Simulation summary

1. orthorhombic Cd₂BeS₂Se in No. 44: DFT (PBE) orientationally averaged effective hole mass (harmonic average) 0.336 m0
2. tetragonal ordered Ca₀.₅Sr₀.₅SnO₃ in No. 123, at a pressure of 6 GPa: PW91 (remark: doubtful) orientationally averaged effective hole mass (harmonic average) 1.032 m0
3. hexagonal Ga₂AlB₃N₆ in No. 174: r²SCAN+rVV10 (remark: doubtful) orientationally averaged effective hole mass (harmonic average) 2.772 m0
4. tetragonal ZnSc₂Se₄ in No. 121, with the lattice vectors of ZnIn₂Se₄: DFT (PBE) orientationally averaged effective hole mass (harmonic average) 1.600 m0
5. Cd2GeSiO6 in R3: DFT (PBEsol) (remark: doubtful) orientationally averaged effective hole mass (harmonic average) 2.148 m0
6. monoclinic Na₃In₂CoO₆ in No. 12: DFT (PBEsol) (remark: doubtful) orientationally averaged effective hole mass (harmonic average) 4.488 m0
7. MgAl2S2Se2 in R-3m: SCAN orientationally averaged effective hole mass (harmonic average) 1.031 m0
8. rhombohedral CdB₂ZrO₆ in No. 148, biaxially strained by +1% in the (0001) plane: DFT (PBE) orientationally averaged effective hole mass (harmonic average) 1.235 m0, E_strain 1.638 meV atom⁻¹, direction-averaged in-plane stress σ_ip (positive for tension) 2.524 GPa
9. trigonal ZrSnSSe₃ in No. 156, biaxially strained by +2.4% in the (0001) plane: r²SCAN+rVV10 orientationally averaged effective hole mass (harmonic average) 0.649 m0, E_strain 12.69 meV atom⁻¹, direction-averaged in-plane stress σ_ip (positive for tension) 3.202 GPa
10. orthorhombic GaAl₂As₃ in No. 44, (001) plane strained biaxially by +3%, remaining dimensions unchanged: rev-vdW-DF2 orientationally averaged effective hole mass (harmonic average) 0.139 m0
11. rhombohedral ScAlO₃ in No. 155, +1.2% [0001] uniaxial strain: DFT (PBE) (remark: doubtful) orientationally averaged effective hole mass (harmonic average) 1.802 m0
12. rhombohedral ordered AlP₀.₅As₀.₅ in No. 160: revPBE+D3 orientationally averaged effective hole mass (harmonic average) 0.282 m0
13. trigonal ordered MoS₀.₅SeTe₀.₅ in No. 156: rSCAN orientationally averaged effective hole mass (harmonic average) 0.958 m0
14. triclinic Si₃GeP₄SeO in No. 1: DFT (PBEsol) (remark: doubtful) orientationally averaged effective hole mass (harmonic average) 0.269 m0
15. delafossite AgAlO₂ in No. 166: r2SCAN meta-GGA (remark: doubtful) orientationally averaged effective hole mass (harmonic average) 1.069 m0
16. tetragonal Cs₂PbGeCl₆ in No. 123: DFT-LDA orientationally averaged effective hole mass (harmonic average) 0.159 m0
17. ZnSn2PbO4 in I4mm: DFT (PBE) orientationally averaged effective hole mass (harmonic average) 0.997 m0
18. monoclinic BiSbSe₃ in No. 9: PBE+D4 (remark: doubtful: the gap is so narrow that the bands may be inverted) orientationally averaged effective hole mass (harmonic average) 0.510 m0
19. hexagonal ordered W₀.₇₅Mo₀.₂₅Se₂ in No. 187, with the lattice vectors of W₃MoS₈: rev-vdW-DF2 orientationally averaged effective hole mass (harmonic average) 0.887 m0
20. cubic Sr₂PbSnO₆ in No. 225, with the lattice vectors of Sr₂TiSnO₆: rVV10 (remark: doubtful) orientationally averaged effective hole mass (harmonic average) 0.527 m0
21. rhombohedral ordered Ga₀.₅Al₀.₅P in No. 160, biaxially strained by +3% in the (11-20) plane: PBE+D3(BJ) orientationally averaged effective hole mass (harmonic average) 0.256 m0
22. tetragonal SrPbSn₂O₆ in No. 121: AM05 orientationally averaged effective hole mass (harmonic average) 1.361 m0
23. orthorhombic ScPb₂NbO₆ in No. 25, biaxially strained by -3% in the (010) plane: r2SCAN meta-GGA orientationally averaged effective hole mass (harmonic average) 0.534 m0
24. trigonal Al₆PAs₅ in No. 156: DFT (PBE) orientationally averaged effective hole mass (harmonic average) 0.298 m0